Relaxed structures from a DFT study of interstitial O near the interface of amorphous HfO2 on monolayer WS2

They can include metastable forms and reference structures, such as a clean host or a free molecule. Learned potentials proposed many of the starting structures, and made any amorphous part.

A periodic cell (H8Hf46O97S32W16, charge -1, net moment 1 μB), relaxed in r2SCAN+rVV10:
199
Lattice="12.6808 0 0 0 10.9819 0 0 0 19.6542" pbc="T T T"
S 1.433 1.445 1.537
S 4.58 1.449 1.543
S 7.746 1.443 1.51
S 10.947 1.447 1.53
S 6.163 4.184 1.521
S 9.359 4.166 1.513
S 12.536 4.173 1.524
S 1.44 6.929 1.52
S 7.748 6.931 1.495
S 10.945 6.917 1.479
S 3.023 9.694 1.53
S 6.168 9.695 1.546
S 9.357 9.703 1.509
S 12.546 9.688 1.489
S 3.007 4.188 1.56
S 4.573 6.953 1.552
W 9.345 6.017 3.047
W 10.956 8.755 3.035
W 3.004 0.532 3.112
W 6.173 0.536 3.102
W 9.341 0.537 3.073
W 12.526 0.516 3.087
W 1.424 3.268 3.116
W 4.595 3.275 3.111
W 7.76 3.275 3.071
W 10.943 3.277 3.094
W 3.011 6.022 3.113
W 6.178 6.023 3.079
W 12.526 6.015 3.071
W 1.432 8.761 3.075
W 4.595 8.773 3.109
W 7.762 8.761 3.066
S 10.917 1.431 4.649
S 7.763 1.455 4.649
S 6.194 4.2 4.649
S 9.344 4.202 4.635
S 7.775 6.936 4.627
S 10.919 6.93 4.597
S 9.368 9.653 4.587
S 12.524 9.652 4.619
S 1.403 1.429 4.667
S 4.592 1.446 4.679
S 3.017 4.191 4.684
S 12.515 4.204 4.661
S 1.418 6.936 4.657
S 4.612 6.937 4.663
S 3 9.673 4.667
S 6.197 9.679 4.665
H 9.015 10.121 6.726
H 8.998 3.362 7.132
H 11.153 7.414 7.088
O 2.514 1.99 7.324
O 11.877 10.61 7.321
O 12.087 2.545 7.372
H 6.266 5.408 7.386
O 3.58 6.582 7.369
O 12.076 7.484 7.361
O 9.114 10.823 7.378
O 6.668 6.286 7.506
Hf 10.741 1.166 7.617
O 1.581 4.694 7.608
O 5.287 3.839 7.733
O 4.269 9.689 7.823
O 8.915 2.791 7.915
O 1.888 9.662 8.008
Hf 3.564 4.758 8.236
O 10.93 4.974 8.214
Hf 3.049 0.395 8.341
O 5.114 1.035 8.259
Hf 1.044 2.808 8.418
Hf 12.639 9.205 8.448
Hf 0.052 5.766 8.505
O 7.563 8.944 8.453
Hf 6.513 2.573 8.635
Hf 3.297 8.02 8.643
Hf 5.94 10.127 8.822
O 1.324 7.386 9.06
Hf 7.151 6.998 9.243
O 7.41 0.682 9.268
O 0.968 1.042 9.316
O 9.083 6.445 9.389
O 10.631 8.855 9.413
Hf 9.032 10.061 9.44
O 10.418 0.693 9.498
O 7.435 4.42 9.516
Hf 9.577 4.415 9.527
O 5.318 8.059 9.551
O 3.049 3.273 9.726
O 0.458 4.23 9.844
O 3.736 5.892 9.849
O 12.059 6.56 10.301
O 3.12 0.27 10.361
O 0.396 9.566 10.381
O 5.773 2.628 10.498
O 10.996 3.173 10.531
O 5.718 10.475 10.74
O 3.073 8.325 10.832
Hf 10.169 7.352 10.925
O 8.394 8.541 10.862
O 8.413 2.646 10.996
O 6.503 6.221 11.118
Hf 1.012 0.372 11.2
Hf 0.909 7.735 11.21
Hf 10.179 1.593 11.348
Hf 4.564 6.867 11.346
Hf 6.908 1.057 11.422
O 10.202 5.33 11.351
O 8.745 10.953 11.35
Hf 3.636 2.871 11.577
Hf 6.93 4.191 11.559
Hf 12.168 4.687 11.573
O 1.261 5.734 11.932
Hf 3.986 10.164 11.885
O 11.628 8.158 12.145
O 11.93 0.738 12.19
O 1.831 2.045 12.171
O 4.988 4.305 12.296
O 4.707 1.254 12.365
O 5.202 8.557 12.477
O 2.008 10.211 12.496
Hf 8.205 9.305 12.761
O 9.224 7.401 13.009
O 6.885 2.433 13.059
O 8.204 4.694 13.085
O 1.51 7.924 13.093
O 6.946 10.822 13.135
O 3.752 6.51 13.228
O 9.776 1.734 13.341
O 12.327 3.588 13.284
O 2.818 3.914 13.512
O 9.901 9.85 13.517
O 12.133 6.186 13.794
O 4.137 10.795 13.846
Hf 1.715 6.07 13.937
Hf 1.295 2.595 14.116
Hf 11.008 7.941 14.063
Hf 11.146 0.369 14.165
Hf 8.481 3.011 14.337
O 6.005 5.991 14.254
Hf 5.79 0.886 14.402
Hf 4.586 4.528 14.442
Hf 8.039 6.302 14.438
Hf 5.047 7.795 14.352
O 7.181 8.34 14.434
Hf 1.577 9.451 14.424
O 12.209 9.581 14.556
O 1.599 0.524 14.695
O 3.476 8.918 14.994
O 4.747 2.525 15.086
Hf 11.534 4.789 15.235
O 9.967 6.193 15.189
O 12.379 1.803 15.344
O 0.919 4.524 15.289
O 1.276 7.5 15.413
O 7.444 1.741 15.546
O 10.14 3.289 15.515
O 7.775 4.532 15.548
O 3.317 5.715 15.52
O 5.736 10.299 15.75
O 10.13 0.535 15.834
O 9.876 8.726 15.92
O 2.257 2.578 16.087
O 5.249 7.772 16.41
O 7.833 6.932 16.522
O 5.263 4.498 16.608
O 11.947 6.469 16.561
Hf 7.069 8.903 16.629
Hf 1.268 0.713 16.733
O 1.614 9.66 16.705
Hf 3.888 9.483 16.918
Hf 11.199 2.089 17.057
Hf 4.218 2.458 17.076
O 11.833 4.058 17.196
Hf 10.135 7.118 17.152
O 3.328 0.525 17.307
Hf 1.228 3.968 17.275
Hf 0.805 7.703 17.279
O 8.058 10.522 17.276
O 12.043 0.139 17.418
Hf 7.167 5.072 17.36
Hf 10.233 10.184 17.391
Hf 7.707 1.552 17.513
Hf 3.775 5.961 17.457
O 5.768 1.586 17.946
O 1.626 5.891 17.885
O 3.048 7.889 17.858
O 11.581 8.489 17.95
O 0.566 2.207 18.03
O 3.239 3.959 18.07
O 9.72 1.302 18.221
O 7.79 3.436 18.174
O 5.642 9.384 18.219
O 9.148 5.648 18.264
O 8.941 8.495 18.321
H 9.526 4.844 18.64
O 5.637 6.077 18.558
H 5.848 10.242 18.618
H 5.787 6.936 18.973
H 8.81 8.313 19.255

A periodic cell (H8Hf46O97S32W16), relaxed in r2SCAN+rVV10:
199
Lattice="12.6808 0 0 0 10.9819 0 0 0 19.6542" pbc="T T T"
S 1.419 1.472 1.533
S 4.568 1.477 1.534
S 7.737 1.469 1.501
S 10.938 1.475 1.53
S 6.152 4.21 1.516
S 9.35 4.192 1.512
S 12.524 4.199 1.522
S 10.934 6.941 1.477
S 1.426 6.955 1.515
S 4.56 6.979 1.546
S 7.738 6.956 1.49
S 3.009 9.721 1.522
S 6.157 9.721 1.533
S 9.347 9.729 1.501
S 12.535 9.715 1.485
S 2.994 4.214 1.556
W 9.333 6.042 3.044
W 10.945 8.782 3.03
W 12.515 0.542 3.084
W 2.994 0.558 3.104
W 6.162 0.561 3.091
W 9.33 0.562 3.066
W 1.413 3.295 3.113
W 4.585 3.301 3.104
W 7.749 3.301 3.066
W 10.931 3.302 3.094
W 2.999 6.048 3.107
W 6.166 6.049 3.073
W 12.515 6.04 3.068
W 1.421 8.787 3.069
W 4.585 8.801 3.099
W 7.75 8.787 3.057
S 7.75 1.478 4.641
S 10.904 1.453 4.648
S 6.182 4.227 4.643
S 9.33 4.227 4.633
S 7.761 6.963 4.621
S 10.906 6.958 4.592
S 9.354 9.679 4.58
S 12.513 9.677 4.614
S 1.393 1.454 4.661
S 4.583 1.47 4.67
S 3.008 4.218 4.679
S 12.505 4.231 4.66
S 1.408 6.963 4.651
S 4.602 6.966 4.653
S 2.991 9.701 4.659
S 6.185 9.706 4.655
H 8.946 10.122 6.722
H 11.188 7.395 7.02
H 8.997 3.326 7.123
O 2.524 1.981 7.333
O 11.875 10.595 7.34
O 12.085 2.518 7.382
H 6.268 5.381 7.418
O 3.57 6.563 7.352
O 12.091 7.461 7.356
O 9.102 10.8 7.388
Hf 10.725 1.152 7.601
O 1.572 4.668 7.602
O 6.629 6.272 7.559
O 5.273 3.8 7.74
O 4.271 9.649 7.838
O 8.935 2.766 7.917
O 1.878 9.606 7.989
Hf 3.559 4.74 8.199
O 10.921 4.955 8.208
Hf 3.02 0.343 8.305
O 5.076 1.01 8.303
Hf 1.042 2.786 8.414
Hf 12.628 9.178 8.444
Hf 0.044 5.741 8.495
O 7.528 8.962 8.459
Hf 3.297 7.972 8.647
Hf 6.47 2.544 8.685
Hf 5.909 10.131 8.875
O 1.325 7.343 9.079
O 7.392 0.676 9.3
O 1.014 1.018 9.328
Hf 7.145 7.044 9.253
O 9.048 6.4 9.391
O 10.619 8.822 9.412
Hf 9.035 10.043 9.433
O 10.41 0.675 9.49
O 7.416 4.318 9.538
Hf 9.569 4.379 9.507
O 5.291 8.066 9.613
O 3.028 3.288 9.738
O 0.453 4.204 9.839
O 3.763 5.867 9.823
O 3.134 0.126 10.321
O 12.038 6.524 10.296
O 0.409 9.537 10.383
O 10.993 3.146 10.516
O 5.723 2.576 10.59
O 5.712 10.494 10.812
Hf 10.147 7.313 10.92
O 3.052 8.22 10.879
O 8.378 8.518 10.853
O 8.42 2.609 11.037
O 6.549 6.201 11.107
Hf 1.025 0.334 11.206
Hf 0.872 7.684 11.21
Hf 10.199 1.565 11.345
O 10.188 5.293 11.346
Hf 4.597 6.732 11.381
O 8.761 10.923 11.353
Hf 6.958 1.04 11.461
Hf 3.6 2.962 11.569
Hf 6.948 4.176 11.574
Hf 12.159 4.652 11.561
Hf 3.922 9.939 11.761
O 1.262 5.697 11.93
O 11.602 8.132 12.134
O 11.95 0.716 12.189
O 1.882 2.009 12.16
O 4.968 4.42 12.243
O 4.714 1.289 12.479
O 5.248 8.487 12.452
O 2.03 10.18 12.51
Hf 8.197 9.284 12.76
O 9.207 7.391 13.011
O 6.895 2.465 13.094
O 8.221 4.707 13.095
O 1.463 7.902 13.096
O 6.981 10.842 13.177
O 9.786 1.725 13.34
O 12.358 3.557 13.262
O 3.731 6.518 13.269
O 4.222 0.256 13.427
O 2.839 3.904 13.5
O 9.892 9.837 13.518
O 12.138 6.181 13.805
Hf 1.706 6.053 13.941
Hf 1.314 2.57 14.112
Hf 10.997 7.936 14.06
Hf 11.141 0.356 14.169
Hf 8.533 3.048 14.337
O 6.008 5.987 14.252
Hf 5.04 7.802 14.348
O 7.175 8.348 14.446
Hf 1.567 9.422 14.428
Hf 5.933 0.942 14.507
Hf 4.593 4.537 14.474
Hf 8.038 6.311 14.457
O 12.2 9.57 14.558
O 1.645 0.506 14.688
O 3.545 9.102 14.863
O 4.777 2.527 15.105
O 9.972 6.202 15.2
O 12.406 1.776 15.34
O 0.925 4.508 15.284
Hf 11.549 4.803 15.254
O 1.341 7.49 15.426
O 10.177 3.291 15.513
O 3.31 5.681 15.543
O 7.519 1.778 15.587
O 7.796 4.542 15.565
O 5.724 10.336 15.712
O 10.149 0.539 15.842
O 9.886 8.726 15.923
O 2.275 2.575 16.079
O 5.222 7.807 16.384
O 7.819 6.946 16.534
O 5.274 4.507 16.615
O 11.968 6.479 16.557
Hf 7.069 8.912 16.637
Hf 1.281 0.707 16.723
O 1.631 9.651 16.683
Hf 3.877 9.492 16.878
Hf 11.228 2.083 17.061
Hf 4.224 2.452 17.092
O 11.851 4.06 17.204
Hf 10.153 7.13 17.163
O 8.063 10.535 17.245
O 3.338 0.523 17.305
Hf 1.245 3.963 17.276
Hf 0.825 7.698 17.289
O 12.063 0.129 17.415
Hf 7.179 5.081 17.378
Hf 10.247 10.185 17.396
Hf 3.775 5.955 17.479
Hf 7.744 1.566 17.569
O 3.05 7.89 17.833
O 5.788 1.577 17.934
O 1.633 5.885 17.898
O 0.579 2.2 18.017
O 11.594 8.489 17.953
O 3.247 3.951 18.081
O 9.748 1.295 18.233
O 7.802 3.449 18.203
O 5.627 9.428 18.181
O 9.157 5.659 18.259
O 8.943 8.512 18.314
O 5.641 6.09 18.547
H 5.815 10.294 18.573
H 9.535 4.873 18.671
H 5.787 6.904 19.046
H 8.81 8.341 19.252

A periodic cell (H8Hf46O97S32W16, charge -2), relaxed in r2SCAN+rVV10:
199
Lattice="12.6808 0 0 0 10.9819 0 0 0 19.6542" pbc="T T T"
S 1.437 1.397 1.534
S 7.743 1.397 1.52
S 10.943 1.4 1.524
S 6.166 4.138 1.538
S 9.354 4.123 1.519
S 12.541 4.13 1.522
S 1.444 6.88 1.525
S 7.748 6.888 1.511
S 10.946 6.87 1.487
S 3.03 9.647 1.539
S 9.354 9.65 1.52
S 12.548 9.637 1.491
S 4.585 1.403 1.553
S 3.014 4.141 1.566
S 4.579 6.909 1.572
S 6.172 9.646 1.562
W 10.96 8.707 3.044
W 3.004 0.485 3.118
W 6.176 0.489 3.116
W 9.342 0.491 3.076
W 12.525 0.469 3.081
W 1.425 3.22 3.117
W 4.597 3.228 3.123
W 7.762 3.227 3.083
W 10.945 3.23 3.09
W 3.011 5.974 3.122
W 6.182 5.976 3.099
W 9.349 5.972 3.057
W 12.529 5.968 3.076
W 1.435 8.714 3.079
W 4.598 8.728 3.126
W 7.764 8.714 3.083
S 10.92 1.388 4.642
S 9.353 4.154 4.64
S 7.783 6.889 4.641
S 10.927 6.885 4.61
S 9.376 9.611 4.599
S 12.527 9.61 4.622
S 1.395 1.379 4.664
S 4.589 1.398 4.689
S 7.769 1.407 4.66
S 3.013 4.143 4.693
S 6.197 4.15 4.664
S 12.517 4.155 4.66
S 1.417 6.891 4.664
S 4.609 6.888 4.681
S 2.997 9.628 4.676
S 6.199 9.633 4.684
H 9.085 10.067 6.773
O 2.423 2.021 7.231
H 9.016 3.427 7.158
H 11.16 7.38 7.188
O 12.012 2.568 7.33
H 6.274 5.445 7.33
O 11.806 10.636 7.274
O 6.731 6.3 7.426
O 12.085 7.486 7.442
O 9.067 10.806 7.389
O 3.573 6.6 7.545
Hf 10.669 1.196 7.614
O 1.536 4.762 7.634
O 5.282 3.885 7.729
O 4.272 9.739 7.83
O 8.915 2.808 7.9
O 1.876 9.747 7.956
O 5.135 1.083 8.179
Hf 3.059 0.483 8.323
Hf 3.551 4.725 8.255
Hf 0.996 2.848 8.355
O 11.034 4.979 8.399
Hf 12.628 9.291 8.423
O 7.565 8.931 8.518
Hf 6.564 2.616 8.617
Hf 0.106 5.828 8.666
Hf 3.28 8.139 8.684
Hf 5.984 10.199 8.747
O 1.303 7.511 9.12
O 7.417 0.711 9.249
Hf 7.151 6.95 9.216
O 0.922 1.099 9.265
O 10.651 8.885 9.45
O 10.4 0.73 9.498
O 7.427 4.517 9.459
O 9.117 6.488 9.45
O 5.253 7.881 9.513
Hf 9.03 10.071 9.505
O 2.947 3.185 9.554
Hf 9.569 4.45 9.653
O 0.653 4.268 10.021
O 3.576 5.605 10.1
O 3.07 0.193 10.295
O 0.391 9.711 10.341
O 5.874 2.639 10.434
O 12.171 6.58 10.512
O 11.094 3.236 10.607
O 5.745 10.387 10.656
O 3.094 8.282 10.835
O 8.509 2.808 10.918
O 8.454 8.593 10.945
Hf 10.185 7.399 11.014
O 6.551 6.23 11.104
Hf 1.069 0.561 11.18
Hf 0.901 7.991 11.226
Hf 10.161 1.651 11.337
O 8.705 0.039 11.372
Hf 6.789 1.053 11.438
Hf 2.795 4.041 11.395
O 10.202 5.375 11.42
Hf 4.643 6.827 11.43
Hf 6.837 4.194 11.518
Hf 12.135 4.71 11.726
Hf 4.005 10.128 11.825
O 1.458 5.52 12.04
O 1.724 2.328 12.092
O 11.937 0.818 12.157
O 4.814 4.515 12.183
O 11.662 8.321 12.159
O 4.849 0.971 12.396
O 5.344 8.485 12.385
O 1.942 10.238 12.4
Hf 8.25 9.363 12.849
O 6.83 2.541 12.932
O 8.127 4.747 13.044
O 9.314 7.454 13.068
O 1.534 7.926 13.096
O 9.728 1.777 13.307
O 3.718 6.611 13.321
O 7.003 10.876 13.254
O 12.24 3.547 13.4
O 9.971 9.891 13.546
O 2.749 4.061 13.64
O 12.095 6.106 13.648
O 4.032 10.112 13.836
Hf 11.164 0.449 14.117
Hf 1.721 6.132 14.063
Hf 11.21 8.029 14.103
Hf 1.314 2.64 14.161
O 5.96 6.164 14.25
Hf 5.48 0.691 14.303
Hf 8.37 3.001 14.274
Hf 4.586 4.646 14.431
Hf 8.022 6.34 14.398
Hf 4.977 8.108 14.384
Hf 1.742 9.535 14.381
O 12.356 9.778 14.44
O 7.237 8.406 14.513
O 1.787 0.606 14.688
O 4.669 2.47 15.015
Hf 11.462 4.736 15.237
O 9.958 6.151 15.207
O 0.855 4.55 15.333
O 0.803 7.618 15.332
O 3.221 8.461 15.346
O 7.308 1.708 15.418
O 12.43 1.742 15.374
O 10.075 3.236 15.508
O 7.721 4.546 15.48
O 3.228 5.69 15.589
O 5.539 10.042 15.711
O 10.134 0.533 15.807
O 10.097 8.694 15.879
O 2.234 2.621 16.122
O 5.244 4.479 16.54
O 7.856 6.92 16.53
O 5.204 7.642 16.541
Hf 1.256 0.718 16.745
O 11.888 6.338 16.699
Hf 6.979 8.818 16.69
O 1.57 9.664 16.775
Hf 4.203 2.476 17.019
Hf 11.154 2.036 17.052
Hf 10.106 7.069 17.141
Hf 3.79 9.406 17.05
O 8.023 10.468 17.099
O 11.793 3.966 17.192
O 3.308 0.527 17.297
Hf 1.202 3.975 17.305
Hf 7.152 5.036 17.313
Hf 0.703 7.706 17.294
Hf 10.22 10.162 17.345
O 12.011 0.116 17.446
Hf 7.671 1.499 17.353
Hf 3.768 6.004 17.482
O 5.757 1.524 17.859
O 1.594 5.907 17.864
O 11.574 8.44 18.016
O 0.581 2.177 18.062
O 7.784 3.378 18.058
O 3.245 3.973 18.074
O 3.005 7.874 18.082
O 9.654 1.225 18.189
O 9.102 5.618 18.29
O 8.919 8.514 18.287
O 5.598 9.459 18.272
H 5.767 10.384 18.518
H 9.485 4.801 18.627
O 5.638 5.915 18.61
H 5.826 6.708 19.126
H 8.872 8.357 19.234

A periodic cell (H8Hf46O97S32W16, charge -2), relaxed in r2SCAN+rVV10:
199
Lattice="12.6808 0 0 0 10.9819 0 0 0 19.6542" pbc="T T T"
S 1.325 1.324 1.536
S 4.476 1.328 1.548
S 7.643 1.326 1.52
S 10.836 1.33 1.539
S 6.057 4.075 1.525
S 9.251 4.059 1.516
S 12.429 4.062 1.524
S 1.333 6.815 1.528
S 7.644 6.823 1.512
S 10.839 6.81 1.493
S 2.918 9.574 1.541
S 9.245 9.585 1.544
S 12.435 9.569 1.502
S 2.899 4.069 1.557
S 4.468 6.832 1.564
S 6.062 9.571 1.566
W 2.896 0.415 3.119
W 6.067 0.419 3.112
W 9.234 0.426 3.091
W 12.42 0.401 3.092
W 1.317 3.149 3.115
W 4.487 3.158 3.112
W 7.654 3.162 3.075
W 10.838 3.166 3.095
W 2.902 5.899 3.117
W 6.073 5.907 3.093
W 9.242 5.906 3.058
W 12.42 5.901 3.078
W 1.325 8.646 3.086
W 7.653 8.643 3.092
W 10.851 8.64 3.06
W 4.487 8.653 3.126
S 9.24 4.088 4.638
S 7.672 6.815 4.642
S 10.818 6.811 4.617
S 9.261 9.542 4.614
S 12.421 9.543 4.633
S 1.293 1.312 4.669
S 4.483 1.331 4.684
S 7.653 1.345 4.66
S 10.817 1.327 4.652
S 2.906 4.068 4.685
S 6.086 4.08 4.653
S 12.414 4.09 4.661
S 1.312 6.819 4.663
S 4.496 6.812 4.681
S 2.892 9.559 4.678
S 6.085 9.565 4.685
H 9.001 10.107 6.755
H 8.997 3.432 7.105
O 2.387 1.967 7.161
H 11.056 7.459 7.182
O 12.027 2.575 7.312
O 11.85 10.639 7.279
H 6.21 5.551 7.357
O 12.002 7.539 7.357
O 9.079 10.838 7.377
O 6.685 6.39 7.478
Hf 10.711 1.174 7.588
O 1.64 4.711 7.618
O 5.304 3.907 7.727
O 3.654 6.549 7.791
O 4.294 9.815 7.811
O 8.882 2.853 7.877
O 1.884 9.802 7.965
O 5.165 1.151 8.236
O 10.963 5.013 8.184
Hf 1.003 2.817 8.342
Hf 3.095 0.563 8.352
Hf 3.599 4.658 8.43
Hf 12.653 9.261 8.441
Hf 0.085 5.814 8.465
O 7.549 9.001 8.508
Hf 6.611 2.692 8.604
Hf 3.241 8.23 8.654
Hf 5.961 10.242 8.816
O 1.268 7.488 8.93
O 7.438 0.778 9.254
O 0.949 1.084 9.305
Hf 7.161 7.025 9.254
O 9.129 6.54 9.367
O 10.651 8.932 9.432
O 10.419 0.746 9.48
O 3.049 2.901 9.542
Hf 9.61 4.488 9.518
O 7.487 4.579 9.47
Hf 9.039 10.116 9.475
O 5.266 8.018 9.573
O 0.534 4.28 9.813
O 3.118 0.093 10.318
O 12.085 6.584 10.276
O 5.873 2.813 10.439
O 3.94 5.171 10.351
O 0.445 9.595 10.373
O 11.059 3.226 10.486
O 2.986 8.034 10.703
O 5.778 10.513 10.725
O 8.492 2.765 10.923
Hf 10.193 7.407 10.932
O 8.439 8.613 10.898
Hf 1.117 0.401 11.173
O 6.553 6.295 11.16
Hf 0.915 7.746 11.195
Hf 10.236 1.66 11.335
O 10.221 5.375 11.333
Hf 4.564 6.88 11.327
O 8.766 0.069 11.364
Hf 6.909 1.161 11.39
Hf 3.733 3.103 11.488
Hf 12.208 4.713 11.544
Hf 7.029 4.28 11.575
O 1.286 5.755 11.921
Hf 4.111 10.426 12.035
O 12.004 0.786 12.148
O 1.977 2.091 12.116
O 11.662 8.199 12.132
O 4.787 1.456 12.154
O 5.212 4.258 12.496
O 5.106 8.622 12.465
O 2.104 10.201 12.469
Hf 8.261 9.395 12.785
O 7.037 2.428 13.034
O 9.275 7.468 13.022
O 8.277 4.751 13.118
O 1.547 7.943 13.072
O 6.88 10.835 13.077
O 12.419 3.596 13.217
O 3.826 6.514 13.238
O 9.879 1.819 13.328
O 2.877 4.004 13.489
O 9.968 9.932 13.511
O 12.155 6.207 13.781
Hf 1.771 6.101 13.928
O 4.143 10.884 13.947
Hf 11.265 0.432 14.133
Hf 1.384 2.641 14.055
Hf 11.077 7.991 14.058
O 6.059 6.076 14.334
Hf 5.091 7.87 14.342
Hf 5.768 0.883 14.405
Hf 8.535 3.037 14.352
O 7.237 8.411 14.434
Hf 1.685 9.485 14.393
Hf 4.658 4.581 14.473
Hf 8.091 6.36 14.452
O 12.295 9.626 14.51
O 1.601 0.564 14.641
O 4.832 2.582 15.105
O 3.468 8.773 15.084
O 10.019 6.242 15.202
O 12.447 1.883 15.326
O 0.959 4.562 15.26
Hf 11.581 4.841 15.256
O 1.241 7.529 15.392
O 10.199 3.34 15.532
O 7.503 1.777 15.562
O 7.827 4.575 15.562
O 3.334 5.749 15.551
O 10.217 0.577 15.799
O 5.8 10.316 15.779
O 9.965 8.767 15.898
O 2.334 2.62 16.043
O 5.316 7.808 16.444
O 7.903 6.986 16.536
O 5.317 4.551 16.64
O 11.985 6.474 16.606
Hf 1.332 0.759 16.691
Hf 7.109 8.947 16.651
O 1.671 9.706 16.686
Hf 3.935 9.504 16.91
Hf 11.269 2.132 17.038
Hf 4.275 2.492 17.078
Hf 1.303 4.006 17.241
O 11.907 4.086 17.208
Hf 10.184 7.161 17.155
O 3.381 0.568 17.287
Hf 0.859 7.744 17.265
Hf 10.3 10.232 17.347
O 8.126 10.568 17.278
O 12.111 0.187 17.401
Hf 7.217 5.119 17.367
Hf 7.758 1.596 17.514
Hf 3.826 6.011 17.464
O 1.68 5.926 17.88
O 3.086 7.933 17.889
O 11.645 8.538 17.938
O 5.817 1.612 17.964
O 0.661 2.242 18.008
O 3.291 3.989 18.075
O 9.78 1.361 18.198
O 7.816 3.481 18.197
O 5.69 9.443 18.245
O 9.213 5.679 18.273
O 9.012 8.544 18.315
H 9.595 4.863 18.613
O 5.695 6.133 18.588
H 5.876 10.329 18.592
H 5.846 7.017 18.947
H 8.917 8.445 19.266
